CaTlO6Br (P312, No. 149), fixed CaTlO6I cell by RS-DDH+SOC → calculated Eg 2.82 eV
TlMgBiBr6 (P312, No. 149) by HSE06 hybrid DFT → formation energy per atom -1.17 eV per atom
ordered SnS1.5Se0.5 (P-1, No. 2), -0.8% (100) biaxial strain by HSE06+D3(BJ) → calculated min. direct gap 1.588 eV, E(ε) − E(0) 1.498 meV atom⁻¹, average of the two in-plane principal stresses (tension taken as positive) -1.337 GPa
CsNaCdSnS4 (I-4) by revPBE0+SOC → calculated min. direct gap 3.712 eV
IrRh2Al4 (Cmmm) by rSCAN → average DOS within approximately ±0.2 eV of the Fermi level 0.353 states/eV per atom
NiCu2Al3 (Cmmm, No. 65) by r2SCAN meta-GGA → formation energy per atom -0.38 eV per atom
Cu2AlInSe4 (I-4, No. 82) by HSE06 hybrid DFT (remark: doubtful: it includes the strain energy of another functional's geometry) → ΔH_mix relative to CuInSe2 (I-42d) and CuAlSe2 (I-42d) 2.042 meV atom⁻¹
Ga5N3As2 (R3m), at 7.5 GPa by HSE06 hybrid DFT → calculated Eg 0.00 eV
Hf4S5Te3 (Pm) by r2SCAN+D3(BJ) → average volume per atom 25.9 Å³/atom
ScZrRh2 (Fm-3m, No. 225) by r2SCAN meta-GGA → formation energy per atom -0.95 eV per atom
ZrIr2Zn (P4/mmm, No. 123) by DFT (PBEsol) → resistivity ρ at 300 K 8.9 micro-ohm cm
CaCu2InS4 (I-42m, No. 121) by BEEF-vdW → formation energy per atom -0.79 eV per atom
Zr6ScGa2N3 (C2/m, No. 12) by HSE06 hybrid DFT → average volume per atom 16.7 Å³/atom
Nb6IrSn (Pm-3) by DFT (PBEsol) → bulk modulus K 203 GPa
Pd2AuZn3 (P4/mmm) by DFT-LDA → average DOS within approximately ±0.2 eV of the Fermi level 0.267 states/eV per atom
WO2 (Fm-3m) by r2SCAN meta-GGA → average DOS within approximately ±0.4 eV of the Fermi level 1.290 states/eV per atom